DFT results

| compound | system | functional | remark | surface-normal component of the infrared intensity per cell [km/mol] |
|---|---|---|---|---|
| amorphous SiO2 with 4.1 OH per nm² | band of the bend of OH bonded to Si (mixed with the antisymmetric N-C stretch of CH3 bonded to N; rock of CH3 bonded to N; the higher in wavenumber of 2 such; 2 modes per cell) at the reacting site before the step O-H* + O-Hf(C5H5)(NMe2)2* → (O)2Hf(C5H5)(NMe2)* + HNMe2 (earlier: HfCp(NMe2)3 binds at O-H and loses NMe2 as HNMe2), 1.5 nm² cell | rev-vdW-DF2 | not checked against measurements; one small patch, and a learned potential made the glass | 14 |